DFT results

Within HSE06, La₂Rh₂Ag [#10] is found to have a heat of formation of -0.70 eV per atom.